DFT results

TaSbO4F2 in #12 was studied in r2SCAN, where its modulus of rigidity (G) equals 43 GPa and its elastic modulus (E) equals 99 GPa.
AcCo2Si2 in P4/nmm was studied in r2SCAN, where its mass density equals 7.80 g/cm^3, its formation energy with respect to competing phases equals 143 meV/atom, its atomization energy per atom equals 4.90 eV per atom and its electronic density of states at the Fermi level N(EF) equals 0.79 per eV per atom.
HgAl2S4 in Fd-3m was studied in an optimally tuned hybrid (PBE-based), where its tuned fraction of short-range exact exchange equals 29.9 % and its mean-square spread of the Wannier orbital chosen for optimal tuning equals 2.05 Å².
PtGeSe in P213 was studied in r2SCAN, where its modulus of rigidity (G) equals 79 GPa and its elastic modulus (E) equals 197 GPa.
Ba2MgPoO6 in Fm-3m was studied in r2SCAN, where its bulk elastic modulus equals 116 GPa.
Ba3SrTe2Se2 in Pm was studied in r²SCAN+rVV10, where its magnetic moment per atom equals 0.00 μ_B/atom.
Within r2SCAN, the (011) surface of La2O3 in Pbcn is found to have an E_surf of 0.96 J/m2.
Within r2SCAN, Al4Co3 (01-12) in #166 is found to have a workfunction of 4.53 eV.
In the lab, Ta (Im-3m) shows a bulk modulus of 200 GPa (300 K). tantalum in #62 was studied in r2SCAN, where its bulk elastic modulus equals 202 GPa.
When SnWO4 (P213) is measured, the band gap is 2.7 eV (β (cubic), direct, approximate). β-tin tungstate (start: r²SCAN) was studied in G0W0@r²SCAN, where its minimum direct gap from r²SCAN-based G₀W₀ equals 5.76 eV and its minimum direct gap minus fundamental gap from G0W0 on top of r2SCAN equals 0.00 eV.
Within r²SCAN+rVV10, La2Bi9SnO2Se7 in Cm is found to have a V/N of 28.9 Å3/atom.
Ga2Fe6N (110) in #225 was studied in r2SCAN, where its workfunction equals 4.19 eV.
GaSc2As (101) in #63 was studied in r2SCAN, where its workfunction equals 4.01 eV.
Within r2SCAN, PbAl47Si16 in #139 is found to have a magnetic moment per atom of 0.00 μ_B/atom.
HgCd6Te7 in R3 was studied in r²SCAN+rVV10, where its E_form equals -0.46 eV per atom.
GaPdY in #62 was studied in r2SCAN, where its V/N equals 19.6 Å3/atom.
Within HSE06, magnesium orthoborate in #148 is found to have an E_form of -2.72 eV per atom.
phosphorus trioxide (001) in #11 was studied in r²SCAN+rVV10, where its E_surf equals 0.11 J/m2.
SnMnZnO4 in #91 was studied in r2SCAN, where its modulus of rigidity (G) equals 60 GPa and its elastic modulus (E) equals 160 GPa.
Cu2Zr2As3 in #194 was studied in r2SCAN, where its modulus of rigidity (G) equals 47 GPa and its elastic modulus (E) equals 125 GPa.
Nb2CN in #141 was studied in r2SCAN, where its V/N equals 11.0 Å3/atom.
Within r2SCAN, Fe2Mn3GeSi2 in #63 is found to have an E_form of -0.28 eV per atom.
Within r2SCAN, BaGeC in #166 is found to have a magnetic moment per atom of 0.00 μ_B/atom.
Within r2SCAN, Ta4ThS8 in #194 is found to have a calculated energy band gap of 0.76 eV.